DD-PBE0 on HSE06 geometries gives Hf on Si's site next to Mg on Si's site in α-quartz SiO2 (P3221) (charge -1, spin 1/2, about C1 symmetry, nucleus: Si with 4 O at 1.58 to 1.64 Å, 3.32 Å from the atom with the most spin) (remark: HSE06, which gave the structure, may spread the hole too far; the isotropic part lacks core polarization) an isotropic ²⁹Si hyperfine coupling a of 6.41 MHz and an axial ²⁹Si hyperfine coupling b (A∥ = a + 2b) of -0.53 MHz.
HSE06 on r²SCAN geometries gives an O atom (bonded to 3 In and 1 Zn; 3.26 Å from the defect) at an O vacancy holding one H (charge -1; as H on metal; the missing O was bonded to 3 In and 1 Zn; nearest metals Zn at 1.7 Å, In at 1.9 Å, In at 2.7 Å, Zn at 3.1 Å and In at 3.2 Å) in a-InGaZnO (In:Ga:Zn = 5:1:6) (remark: such values missed their lab check; a learned potential made the glass; metals trap two of the electrons, and in HSE06 such forms are almost never as stable as charge +1) a quadrupole coupling C_Q of ¹⁷O of -1.79 MHz.
r²SCAN with semicore states predicts that a Ga atom (bonded to 4 O at 1.80 to 1.89 Å) in a-Ga-Zn-O (cation ratio Ga:Zn = 2:1) (defect-free, quenched sample 6) (remark: such values missed their lab check; a learned potential made the glass) has a quadrupole coupling C_Q of ⁷¹Ga of 24.5 MHz.
harmonic transition-state theory on optB88-vdW//rev-vdW-DF2 predicts that the elementary step HCOOH(ad) → HCOO(ad) + H(ad) on acac-modified Rh(211) (ligand density 1.7 nm⁻²) (1.78 nm² cell, acac: acetylacetonate) (remark: the same calculation in rev-vdW-DF2 missed its lab check on clean surfaces' barriers) has a log10 of the forward rate constant in s⁻¹ (200 °C) of 11.4, a log10 of the forward rate constant in s⁻¹ (300 °C) of 11.7, a log10 of the forward rate constant in s⁻¹ (400 °C) of 11.9 and a log10 of the backward rate constant in s⁻¹ (300 °C, per site at unit coverages) of 3.5.